Calculated properties

Formula; Space group; Theory; Result
tetragonal Cu₂BeSnTe₄ (copper beryllium tin telluride); I-4; r²SCAN+rVV10; elastic constant C16 0.4 GPa
Sc4GeTe2Se; P2/m; r2SCAN; "elastic constant C44 59.1 GPa; elastic constant C55 57.9 GPa; elastic constant C66 49.0 GPa; elastic constant C15 -15.7 GPa; elastic constant C25 16.4 GPa; elastic constant C35 0.0 GPa"
tetragonal PrPdSb₂ (praseodymium palladium antimonide); P4/nmm; r²SCAN+rVV10; "elastic constant C11 124 GPa; elastic constant C12 49.6 GPa; elastic constant C13 54.6 GPa; elastic constant C33 107 GPa; elastic constant C44 33.2 GPa; elastic constant C66 36.4 GPa"
hexagonal YNi₄B (yttrium nickel boride); P6/mmm; r2SCAN; "elastic constant C11 283 GPa; elastic constant C12 109 GPa; elastic constant C13 117 GPa; elastic constant C33 322 GPa; elastic constant C44 74.9 GPa"
orthorhombic Y₃SeS₂; Immm; r2SCAN; "elastic constant C44 25.4 GPa; elastic constant C55 99.0 GPa; elastic constant C66 24.4 GPa"
monoclinic NiCo(PO₄)₂; P2₁/m; r²SCAN+U; elastic constant C46 2.9 GPa
rhombohedral TaNb₂VTe₈ (tantalum niobium vanadium telluride); R3m; r²SCAN+rVV10; "elastic constant C11 103 GPa; elastic constant C12 28.6 GPa; elastic constant C13 14.3 GPa; elastic constant C33 35.6 GPa; elastic constant C44 14.7 GPa; elastic constant C14 3.4 GPa"
rhombohedral Co₂Fe₃W(PO₄)₆; R3; r²SCAN+U; elastic constant C15 -2.6 GPa
M'-ytterbium tantalate; -; r2SCAN; "elastic constant C44 58.4 GPa; elastic constant C55 75.9 GPa; elastic constant C66 73.9 GPa; elastic constant C15 17.8 GPa; elastic constant C25 -7.5 GPa; elastic constant C35 13.3 GPa"
monoclinic Y-Fe-Sn compound Y₂FeSn₂; C2/m; r2SCAN; elastic constant C46 -1.3 GPa
monoclinic SrGeRuO₅; C2/c; r2SCAN; "elastic constant C11 199 GPa; elastic constant C12 79.4 GPa; elastic constant C13 58.9 GPa; elastic constant C22 255 GPa; elastic constant C23 79.9 GPa; elastic constant C33 244 GPa"
triclinic K₂Mg(H₂P₂O₇)₂·2H₂O; P-1; r2SCAN; "elastic constant C11 66.7 GPa; elastic constant C12 11.0 GPa; elastic constant C13 3.6 GPa; elastic constant C22 54.9 GPa; elastic constant C23 15.8 GPa; elastic constant C33 53.4 GPa"
orthorhombic V-Cr-Fe compound V₆CrFe; Cmmm; r2SCAN; "elastic constant C44 102 GPa; elastic constant C55 43.1 GPa; elastic constant C66 60.9 GPa"
monoclinic Sr₂Sc₂O₅ (strontium scandium oxide); C2/m; r2SCAN; "elastic constant C11 174 GPa; elastic constant C12 90.0 GPa; elastic constant C13 31.0 GPa; elastic constant C22 231 GPa; elastic constant C23 91.0 GPa; elastic constant C33 140 GPa"
ScZr2Te4; C2/m; r²SCAN+rVV10; "elastic constant C44 42.6 GPa; elastic constant C55 34.6 GPa; elastic constant C66 35.8 GPa; elastic constant C15 -11.7 GPa; elastic constant C25 7.2 GPa; elastic constant C35 11.1 GPa"
monoclinic CuTi₂O₅ (copper titanium oxide); C2/c; r2SCAN; "elastic constant C44 74.4 GPa; elastic constant C55 74.3 GPa; elastic constant C66 55.7 GPa; elastic constant C15 -17.6 GPa; elastic constant C25 9.1 GPa; elastic constant C35 -37.1 GPa"
monoclinic Pb₂RhF₇ (lead rhodium fluoride); P2₁/c; r2SCAN; "elastic constant C11 80.8 GPa; elastic constant C12 50.9 GPa; elastic constant C13 45.3 GPa; elastic constant C22 81.2 GPa; elastic constant C23 54.3 GPa; elastic constant C33 67.4 GPa"
beta-antimony tritelluride; -; r²SCAN+rVV10; "elastic constant C11 76.6 GPa; elastic constant C12 47.2 GPa; elastic constant C13 -1.0 GPa; elastic constant C22 81.6 GPa; elastic constant C23 5.9 GPa; elastic constant C33 146 GPa"
monoclinic W-Ga-Al compound W₂Ga₂Al₇; C2/m; r2SCAN; elastic constant C46 9.7 GPa
Zn5Ga; Amm2; r2SCAN; "elastic constant C55 14.6 GPa; elastic constant C66 9.2 GPa"
orthorhombic CaNi₅B₂ (calcium nickel boride); Immm; r2SCAN; "elastic constant C44 58.1 GPa; elastic constant C55 142 GPa; elastic constant C66 103 GPa"
BaAg2GeTe3S; P1; r²SCAN+rVV10; "elastic constant C11 49.5 GPa; elastic constant C12 26.0 GPa; elastic constant C13 16.4 GPa; elastic constant C22 45.9 GPa; elastic constant C23 26.7 GPa; elastic constant C33 47.0 GPa"
orthorhombic La-Mg-Pt-Ag compound La₂Mg₄PtAg; Amm2; r2SCAN; "elastic constant C11 74.2 GPa; elastic constant C12 48.2 GPa; elastic constant C13 29.9 GPa; elastic constant C22 77.5 GPa; elastic constant C23 46.5 GPa; elastic constant C33 98.5 GPa"
cubic Mg₁₀Ir₁₉B₁₆ (magnesium iridium boride); I-43m; r2SCAN; "elastic constant C11 286 GPa; elastic constant C12 177 GPa; elastic constant C44 81.1 GPa"